DFT results

## amorphous InGaZnO4 (cooled at 3 K/ps), Ga atom (bonded to 4 O at 1.80 to 1.88 Å), defect-free, quenched sample 5
r²SCAN results
remark: such values missed their lab check; a learned potential made the glass; the sign means little, as η is near 1
C_Q(⁷¹Ga): -10.7 MHz
EFG asymmetry parameter η: 0.97